Simulation summary

When a neutral Bi-on-Sb antisite (site 1 of 2) in Sr8BiSb5 [I-4] (28-atom cell) is calculated with r2SCAN, the average displacement of first-nearest-neighbor atoms away from the defect site is 0.037 Å and the max. displacement of host atoms is 0.044 Å.

When a neutral Fe vacancy in Fe2PtAl3 intermetallic [P4/mmm, #123] (supercell of 24 atoms) is calculated with PBEsol, the average displacement of first-nearest-neighbor atoms away from the defect site is -0.005 Å and the max. displacement of host atoms is 0.039 Å.

When a neutral K vacancy (3-fold site) in KSbO3-type potassium bismuthate (supercell of 60 atoms) is calculated with r2SCAN, the average displacement of first-nearest-neighbor atoms away from the defect site is 0.016 Å and the max. displacement of host atoms is 0.988 Å.

When a neutral Ni vacancy in YHfNi intermetallic [P4/nmm, #129] (supercell of 24 atoms) is calculated with r2SCAN, the average displacement of first-nearest-neighbor atoms away from the defect site is -0.062 Å and the max. displacement of host atoms is 0.185 Å.

We ran r2SCAN on neutral antisite Hf on the Sc sublattice in lutetium scandium hafnium oxide LuScHfO5 [Cmc21, #36] (supercell of 32 atoms) and found that its average displacement of first-nearest-neighbor atoms away from the defect site is -0.031 Å and its max. displacement of host atoms is 0.049 Å.

When a neutral Mn vacancy in barium lanthanum manganese oxide BaLa2Mn2O7 [I4/mmm, #139] (supercell of 24 atoms) is calculated with r2SCAN, the average displacement of first-nearest-neighbor atoms away from the defect site is 0.177 Å and the max. displacement of host atoms is 0.325 Å.

We ran r2SCAN on neutral antisite As on the Al sublattice (site 2 of 2) in ordered AlAs0.25Sb0.75 [I-42m, #121] (supercell of 32 atoms) and found that its average displacement of first-nearest-neighbor atoms away from the defect site is 0.126 Å and its max. displacement of host atoms is 0.275 Å.

When a neutral Sr vacancy (20-fold site) in SrPd2Zn intermetallic [C2/m, #12] (supercell of 36 atoms) is calculated with r2SCAN, the average displacement of first-nearest-neighbor atoms away from the defect site is -0.063 Å and the max. displacement of host atoms is 0.753 Å.

We ran PBEsol on neutral antisite P on the Am sublattice in americium phosphide [Fm-3m, #225] (supercell of 32 atoms) and found that its average displacement of first-nearest-neighbor atoms away from the defect site is -0.068 Å and its max. displacement of host atoms is 0.068 Å.

We ran r2SCAN on a neutral P vacancy (site 1 of 2) in AlAs4Ga5P2 [Pmm2, #25] (supercell of 24 atoms) and found that its average displacement of first-nearest-neighbor atoms away from the defect site is -0.104 Å and its max. displacement of host atoms is 0.908 Å.

When a neutral O vacancy (site 2 of 4) in AsNbO4 [P21, #4] (supercell of 24 atoms) is calculated with HSE06, the average displacement of first-nearest-neighbor atoms away from the defect site is -0.243 Å and the max. displacement of host atoms is 0.625 Å.

We ran r2SCAN on a neutral Fe vacancy (site 2 of 2) in MnFe6Ga6 intermetallic [Immm, #71] (supercell of 26 atoms) and found that its average displacement of first-nearest-neighbor atoms away from the defect site is -0.035 Å and its max. displacement of host atoms is 0.088 Å.

When a neutral P-on-Sb antisite in In5P3Sb2 [C2] (40-atom cell) is calculated with r2SCAN, the average displacement of first-nearest-neighbor atoms away from the defect site is -0.197 Å and the max. displacement of host atoms is 0.205 Å.

We ran r2SCAN on a neutral K vacancy in K2LiAs [Cmcm] (32-atom cell) and found that its average displacement of first-nearest-neighbor atoms away from the defect site is -0.067 Å and its max. displacement of host atoms is 0.678 Å.

We ran r2SCAN on a neutral Mg vacancy (site 2 of 2) in As3Ca2Mg5N2 [I4/mmm, #139] (supercell of 24 atoms) and found that its average displacement of first-nearest-neighbor atoms away from the defect site is 0.085 Å and its max. displacement of host atoms is 0.289 Å.

We ran r2SCAN on neutral antisite Ca on the Ba sublattice (site 1 of 2) in 6H-Ba3CaO9Ru2 (supercell of 30 atoms) (remark: not the ground state) and found that its average displacement of first-nearest-neighbor atoms away from the defect site is -0.031 Å and its max. displacement of host atoms is 0.554 Å.

We ran r2SCAN on a neutral La vacancy in lanthanum rhodium germanide La2Rh3Ge [R-3m, #166] (supercell of 24 atoms) and found that its average displacement of first-nearest-neighbor atoms away from the defect site is -0.077 Å and its max. displacement of host atoms is 0.545 Å.

When a neutral Hf vacancy in ordered Hf0.5Zr1.5N [P-3m1, #164] (supercell of 36 atoms) is calculated with r2SCAN, the average displacement of first-nearest-neighbor atoms away from the defect site is 0.162 Å and the max. displacement of host atoms is 0.163 Å.

We ran r2SCAN on a neutral Al vacancy (9-fold site) in Ca3Al4Sn2 intermetallic [P31m, #157] (supercell of 54 atoms) and found that its average displacement of first-nearest-neighbor atoms away from the defect site is -0.080 Å and its max. displacement of host atoms is 0.375 Å.

We ran PBEsol on a neutral Cr vacancy in hafnium zirconium chromium nitride Hf2ZrCr2N5 [R-3m, #166] (supercell of 40 atoms) (remark: doubtful) and found that its average displacement of first-nearest-neighbor atoms away from the defect site is 0.103 Å and its max. displacement of host atoms is 0.299 Å.

We ran r2SCAN on a neutral Al vacancy (site 2 of 3) in Ba2Ag3ZnAl4 intermetallic [P-4m2, #115] (supercell of 40 atoms) and found that its average displacement of first-nearest-neighbor atoms away from the defect site is 0.096 Å and its max. displacement of host atoms is 0.153 Å.

We ran r2SCAN on neutral antisite Pd on the Te sublattice (site 1 of 2) in strontium palladium telluride SrPdTe [P-6m2, #187] (supercell of 36 atoms) and found that its average displacement of first-nearest-neighbor atoms away from the defect site is -0.007 Å and its max. displacement of host atoms is 0.096 Å.

We ran r2SCAN on a neutral Zn vacancy (next to 4 S) in ordered Cd0.5Zn0.5S0.75Se0.25 [P2, #3] (supercell of 32 atoms) and found that its average displacement of first-nearest-neighbor atoms away from the defect site is 0.016 Å and its max. displacement of host atoms is 0.142 Å.

We ran r2SCAN on a neutral vanadium vacancy in Nb6VPt intermetallic [I4/mmm, #139] (supercell of 32 atoms) and found that its average displacement of first-nearest-neighbor atoms away from the defect site is -0.025 Å and its max. displacement of host atoms is 0.033 Å.